{"formula": "Sb2O2Se", "sg": "I4/mmm", "xc": "r2SCAN", "density of states effective mass for electrons [mₑ]": 0.22, "conduction-band effective DOS at room temperature [cm^-3]": 2.5e+18, "energy difference between the first and second conduction bands [eV]": 3.37, "hole mass [mₑ]": 0.56, "m*_DOS,h [mₑ]": 2.7, "300 K effective density of valence-band states N_V [cm^-3]": 1.1e+20}